Calculated properties

K2MnH4 [Pnma]
functional: DFT-r2SCAN
density: 1.85 g/cc
decomposition energy ΔE_d (compound minus competing phases): 1 meV atom⁻¹
cohesive energy E_c: 2.26 eV per atom

K3Na(SeS)(CO3) [P3m1]
functional: DFT-r2SCAN
density: 2.33 g/cc
decomposition energy ΔE_d (compound minus competing phases): 60 meV atom⁻¹
cohesive energy E_c: 4.06 eV per atom

BS3SeV [C2/m]
functional: r2SCAN+rVV10
decomposition energy ΔE_d (compound minus competing phases): 79 meV atom⁻¹
cohesive energy E_c: 4.50 eV per atom
density of states at the Fermi energy: 0.17 per eV per atom

manganese iron indium oxide (MnFe6In5O18) [Pnnm]
functional: r2SCAN+U+rVV10
mean atomic volume: 11.5 Å³ per atom